{"compound": "Mg2Mn2Nb2O9 (0001) surface", "space_group": "#165", "method": "r²SCAN", "ionization potential [eV]": 4.32}
{"compound": "inverse spinel magnesium gallate (001) surface", "space_group": "#74", "method": "r²SCAN", "ionization potential [eV]": 8.09}